Simulation summary

[rev-vdW-DF2] uncovered (0001) face of ruthenium, band of the C-C stretch of CH3 bonded to C (mixed with the rock of CH3 bonded to C; skeletal bend at S bonded to C and three Ru; one mode per cell) at the reacting site after the step EtSH → SEt* + H* (EtSH dissociates at a bond to H), 1.0 nm² cell (remark: not checked against measurements; the product may have lower forms): infrared intensity (per cell, field normal to the surface) = 1.1 km/mol
[r2SCAN-D4//ωB97X-D3(BJ)] gaseous SiOCl2, name: dichlorooxosilicon (remark: this method's mean absolute error is over its lab check's limit): vertical ionization energy = 10.97 eV
[LAK on r2SCAN geometries] Ga2O3 in the amorphous state, O atom (neighbours Ga at 1.86 Å (which has 4 O), Ga at 1.87 Å (3 O), Ga at 1.95 Å (5 O); 2.95 Å from the defect) at an O vacancy (charge +1; the missing O was bonded to 3 Ga; nearest metals Ga at 1.7 Å, Ga at 2.5 Å, Ga at 2.6 Å, Ga at 3.6 Å and Ga at 3.6 Å) (remark: not checked against measurements; a learned potential made the glass; this form is never the stable one in HSE06): isotropic ¹⁷O hyperfine coupling = -75.6 MHz, principal ¹⁷O hyperfine value (smallest in size) = -66.6 MHz, principal ¹⁷O hyperfine value (middle in size) = -67.0 MHz, principal ¹⁷O hyperfine value (largest in size) = -93.1 MHz
[harmonic transition-state theory on RPBE//rev-vdW-DF2] surface reaction SiHI2(a) → SiHI(a) + I(a) on the Si termination of TiSi(210) (unit cell axes b < c < a) (remark: the path may not begin at the reactant's pose): log10 of the backward rate constant in s⁻¹ (300 °C, per site at unit coverages) = 12.1
[LDA] bilayer HfS2 in antiparallel alignment as it slides from the AbC AcB to the AbC BaC configuration, at +4% biaxial strain, sites lettered from the bottom, anions in capitals (remark: not checked against measurements): energy of a shear domain wall (Frenkel-Kontorova model) = 0.620 eV/nm, energy of a tensile domain wall (Frenkel-Kontorova model) = 0.920 eV/nm, width of a tensile domain wall (Frenkel-Kontorova model) = 7.08 nm
[rev-vdW-DF2] Au_2 cluster on the clean GaAs(110) surface, lowest form found, unreacted with the surface (remark: the same calculation in r2SCAN+rVV10 missed its lab check): binding energy per atom against isolated adatoms (positive if bound) = 0.45 eV, energy to detach one atom as an isolated adatom = 0.90 eV, energy per atom relative to the bulk metal = 0.68 eV, binding energy per atom against free atoms (positive if bound) = 2.69 eV
[HSE06-D3(BJ)//r2SCAN+rVV10] a-Si3N4 with 4.3 NH2/nm² and 4.3 NH/nm², reaction Mo(CO)6 → MoC6O6(NH2)* (in which the surface's Si-N bond parts, with what it took from the surface in brackets) at a full inhibitor layer of 1,2,4-triazole (bound by triazole + NH2* → C2H2N3* + NH3; 3.4 per nm²), less one molecule per cell,, 1.16 nm² cell (remark: not checked against measurements; its edge-sharing tetrahedra may be unusually reactive; one patch of a glass that a learned potential made; the slab has a lower form): transition-state energy (relative to the separated reactants) = 1.35 eV, activation barrier (from the adsorbed state) = 2.13 eV, shift of the transition-state energy by the inhibitor (inhibited less uninhibited surface, each at its best site) = 0.47 eV, reaction energy (from the separated reactants to the adsorbed products) = -0.38 eV
[r2SCAN+rVV10] chlorinated monoclinic HfO2(-111), with 9.2 Cl per nm², reaction Hf* + CO(g) → Hf(CO)* at a top Hf atom (originally bonded to 4 O and 3 Cl), 1.31 nm² cell (remark: not checked against measurements; includes the strain of a crowded layer; may include a rearrangement of the surface): reaction energy of the ligand's uptake = -0.56 eV